Simulation summary

triclinic Co<sub>5</sub>Ag<sub>3</sub> (No. 1) | PBEsol | mean density of states in a window of roughly ±0.4 eV centred on E<sub>F</sub> 1.104 states/eV per atom | spin polarization near the Fermi level -71.85 % | largest on-site spin moment 1.751 Bohr magnetons
V10Ge7 (P-31m), Al substituting for Ge (6-fold site), 7.14% Al | HSE06 | mean density of states in a window of roughly ±0.4 eV centred on E<sub>F</sub> 0.489 states/eV per atom